Computed values

crystal	symmetry	case	method	remark	resonant phonon-scattering frequency [THz]
4H-SiC	P63mc	Cd on Si's site, 4H polytype, hexagonal (h) Si site, charge -2	r²SCAN + T-matrix	not checked against measurements; the defect's scattering is probably a little low; a weak resonance can come from the cell's size	4.0
cubic C	Fd-3m, #227	Fe at a substitutional site, charge state q = 0	HSE06 (partly with r²SCAN force constants) + T-matrix	not checked against measurements; from a small supercell, whose images affect the defect strongly	8.7
BN	F-43m	In on B's site, neutral	PBEsol (partly with r²SCAN force constants) + T-matrix	not checked against measurements; from a small supercell, whose images affect the defect strongly	5.2
wurtzite AlN	-	P substituting for N, net charge: +1, unpaired electrons: 1	HSE06 (partly with r²SCAN force constants) + T-matrix	not checked against measurements; the defect's scattering is probably a little low; a weak resonance can come from the cell's size; leaves out scattering by the defect's spin or reorientation	4.1